Computed values

1. Ta4GaGeC2 in P-6m2: r2SCAN meta-GGA formation energy -0.56 eV/atom
2. Ag3PSe4 in Pmn21: r2SCAN meta-GGA longest Se bond length in the first coordination shell 2.239 Å
3. cubic CoRhMnSi in F-43m, cubic, -3% (001) biaxial strain: WC DOS within ~0.2 eV of EF 0.539 states/eV per atom, Fermi-surface average of vF 3.412 10⁵ m/s, DOS spin polarization near EF 2.77 %, largest local magnetic moment (spin contribution) 3.172 μ_B
4. triclinic In2Au3Pd2Ni2 in P1, triclinic, atomic ordering with P1 symmetry: DFT (PBEsol) formation energy -0.21 eV/atom